{"compound": "wurtzite AlN with Ga on 4.17% of the cation sites and Gd on 4.17% of the cation sites", "system": "stress-free, one quasi-random Al44Ga2Gd2N48 cell, single domain", "method": "r²SCAN+rVV10", "clamped-ion e33 [C/m2]": -0.48, "ionic contribution to the piezoelectric coefficient e33 [C/m2]": 1.98, "elastic constant C33 without internal-strain relaxation [GPa]": 455}
{"compound": "Hf₀.₅Zr₀.₅O₂ (polar orthorhombic, No. 29) doped with Mg and Nb on 6.25% and 12.5% of the cation sites respectively", "system": "unstressed, one Hf₁₃Zr₁₃Nb₄Mg₂O₆₄ special quasi-random structure, single-domain, long axis labelled 1, positive 3 along the polarization relative to the fluorite parent phase", "method": "r²SCAN+rVV10", "clamped-ion e33 [C/m2]": 0.62, "ionic contribution to the piezoelectric coefficient e33 [C/m2]": -2.19, "elastic constant C33 without internal-strain relaxation [GPa]": 438}
{"compound": "(Sr, Ti)-codoped w-GaN with Sr on 25% and Ti on 25% of cation sites", "system": "zero stress, single Ga₂₄Sr₁₂Ti₁₂N₄₈ SQS, monodomain state", "method": "r²SCAN+rVV10", "clamped-ion e33 [C/m2]": -0.84, "ionic contribution to the piezoelectric coefficient e33 [C/m2]": 2.01, "elastic constant C33 without internal-strain relaxation [GPa]": 314}
{"compound": "polar orthorhombic (Pca21) Hf₀.₅Zr₀.₅O₂ with Tm on 6.25% of the cation sites and compensating vacancies on 1.56% of the O sites", "system": "unstressed, one Hf₁₅Zr₁₅Tm₂O₆₃ special quasi-random structure, single-domain, long axis labelled 1, positive 3 along the polarization relative to the fluorite parent phase", "method": "r²SCAN+rVV10", "clamped-ion e33 [C/m2]": 0.60, "ionic contribution to the piezoelectric coefficient e33 [C/m2]": -1.99, "elastic constant C33 without internal-strain relaxation [GPa]": 431}